First-principles data

| Compound | Symmetry | Case | Functional | Remark | Result |
|---|---|---|---|---|---|
| ScCr4C4 | I4/m | under 4 GPa | LDA | - | DOS near EF (about ±0.2 eV) 0.781 states/eV per atom |
| Fe4Co4N | I4/mmm | +1.2% shear deformation between [110] and [001] | LDA | - | theoretical VBM–CBM gap 0.00 eV |
| SnSi4O9 | C2 | - | HSE06 | - | volume 11.2 Å³ per atom |
| ScGe2BiS5 | R3m | - | r2SCAN+rVV10 | - | volume 22.8 Å³ per atom |
| Cd6SnSiNF | F-43m | - | HISS | - | volume 19.9 Å³ per atom |
| FeNiAs | P-62m | - | MACE-MPA-0 (machine-learned potential) | not the ground state | wavenumber of the lowest-lying optical phonon at the Brillouin zone centre (negative if imaginary) 91.92 cm⁻¹ |
| C8H4N2S2 | P2_1/c | - | SG4 | doubtful | electron effective mass m* 7.00 mₑ |
| C3H9ClSn | P2_1/m | - | HLE17 | doubtful | reciprocal of the direction-averaged inverse hole effective mass 4.169 mₑ |
| rutile MoO2 | P4_2/mnm | +1.5% biaxial strain in (110), no Poisson relaxation | PBEsol | - | DOS near EF (about ±0.2 eV) 0.409 states/eV per atom; spin polarization P close to the Fermi level 42.73 %; largest atomic spin magnetic moment 1.311 Bohr magnetons; E_strain 9.116 meV/atom; direction-averaged in-plane stress σip (positive for tension) 8.830 GPa |
| Ge2Ga2S5 | P-3m1 | - | LDA | - | volume 18.2 Å³ per atom |
| C6Cl6 | P2_1/c | -0.5% (100) biaxial strain | r2SCAN+D3(BJ) | - | reciprocal of the direction-averaged inverse hole effective mass 3.166 mₑ; E_strain 0.108 meV/atom; direction-averaged in-plane stress σip (positive for tension) -0.113 GPa |
| SnSTe | P3m1 | - | r2SCAN+rVV10 | - | calculated density 5.572 g/cm3; mean NN distance 2.733 Å; unit-cell edge length a 3.887 Å; c-axis length 6.340 Å; min. NN distance for Sn 2.658 Å |
| Pd4NiCuSn2 | Pmmm | - | MACE-MPA-0 (machine-learned potential) | - | GH 51.11 GPa; Young's modulus E in the Hill approximation 136.0 GPa; ν (Hill average) 0.330; speed of sound (longitudinal, polycrystalline) 4.407 km/s; isotropic aggregate VS 2.218 km/s; Debye temperature derived from elastic moduli 295.8 K |
| KNCO | R3m | - | OFR2 | - | electron effective mass m* 0.65 mₑ |
| Sb2Se2S | R3m | - | r2SCAN+rVV10 | - | wavenumber of the lowest-lying optical phonon at the Brillouin zone centre (negative if imaginary) 49.55 cm⁻¹ |
| SnIn2Se4 | R3m | R3m ordered phase, 30% dissimilar pairs | SG4 | - | DOS near EF (about ±0.4 eV) 0.187 states/eV per atom |